CuAlS$_2$ (101) [I$\bar{4}$2d]/LaLuO$_3$ (100) [Pnma] heterointerface by r2SCAN+rVV10 with HSE06 band edges => VBO (CuAlS$_2$ relative to LaLuO$_3$) 2.36 eV, CBO (CuAlS$_2$ relative to LaLuO$_3$) -1.06 eV
interface between a-Zn$_{0.6}$Mg$_{0.4}$O and 4H-SiC by dielectric-dependent PBE0 (remark: a learned potential made the glass) => calculated energy gap of the insulator 3.809 eV
AlInP$_2$ (001) [P$\bar{4}$m2] [zincblende (100)]/YCuS$_2$ (100) [Pnma] heterointerface by r2SCAN+rVV10 with HSE06 band edges => VBO (AlInP$_2$ relative to YCuS$_2$) 0.67 eV, CBO (AlInP$_2$ relative to YCuS$_2$) 0.20 eV
interface of Al$_{0.5625}$Ga$_{0.4375}$P$_{0.6875}$Sb$_{0.3125}$ with ZnS$_{0.25}$Se$_{0.625}$Te$_{0.125}$, strained to Ge (110) by HSE06 + SOC => VBO (Al$_{0.5625}$Ga$_{0.4375}$P$_{0.6875}$Sb$_{0.3125}$ relative to ZnS$_{0.25}$Se$_{0.625}$Te$_{0.125}$) 0.838 eV, calculated band gap E$_g$ of Al$_{0.5625}$Ga$_{0.4375}$P$_{0.6875}$Sb$_{0.3125}$ 1.484 eV, calculated band gap E$_g$ of ZnS$_{0.25}$Se$_{0.625}$Te$_{0.125}$ 2.150 eV
Ge$_2$Sb$_2$Te$_5$ (0001) [P$\bar{3}$m1]/CaGe$_2$O$_5$ (10$\bar{1}$) [P$\bar{1}$] by r2SCAN+rVV10 => work of separation per unit area 0.38 J m⁻², shortest film–substrate distance 2.75 angstrom, dipole-induced potential shift at the interface 0.93 eV
PbFI on In2Se3-down by r2SCAN+rVV10 => E$_b$ 10.37 meV/Å², d$_{int}$ 3.68 angstrom, interface dipole (ID) -0.061 eV
LaScO$_3$ (001)–Pd (111) interface by r2SCAN+rVV10 (remark: this method failed a lab check: a work of adhesion's change between two substrates) => interface separation energy 1.50 J m⁻², work of adhesion (limited to the metal's work of cohesion) 1.50 J m⁻², contact angle 102 °
interface of GaAsP (43.75% P) with In$_{0.0625}$Al$_{0.4375}$Ga$_{0.5}$As, strained to AlAs (001) by HSE06 + SOC => CBO (In$_{0.0625}$Al$_{0.4375}$Ga$_{0.5}$As relative to GaAs$_{0.5625}$P$_{0.4375}$) 0.090 eV, VBO (GaAs$_{0.5625}$P$_{0.4375}$ relative to In$_{0.0625}$Al$_{0.4375}$Ga$_{0.5}$As) 0.114 eV, calculated band gap E$_g$ of GaAs$_{0.5625}$P$_{0.4375}$ 1.633 eV, calculated band gap E$_g$ of In$_{0.0625}$Al$_{0.4375}$Ga$_{0.5}$As 1.836 eV
GeH on In2Se3-tet by r2SCAN+rVV10 with HSE06 band edges (remark: this method failed a lab check: barrier for holes) => VBO (In$_2$Se$_3$-tet relative to GeH) -0.381 eV
MgPSe$_3$/WSe$_2$ van der Waals heterostructure by r2SCAN+rVV10 => E$_b$ 14.50 meV/Å², d$_{int}$ 3.575 angstrom, interface dipole (ID) -0.046 eV
interface of LaAl$_{0.25}$Sc$_{0.75}$O$_3$ with BiScO$_3$, strained to BiScO$_3$ (001) by a dielectric-dependent hybrid + SOC (remark: this method failed a lab check: barrier for electrons) => CBO (BiScO$_3$ relative to LaAl$_{0.25}$Sc$_{0.75}$O$_3$) -1.901 eV
interface of LaAl$_{0.75}$Sc$_{0.25}$O$_3$ with PbTiO$_3$, strained to PbTiO$_3$ (001) by a dielectric-dependent hybrid + SOC (remark: this method failed a lab check: barrier for electrons) => CBO (PbTiO$_3$ relative to LaAl$_{0.75}$Sc$_{0.25}$O$_3$) -2.498 eV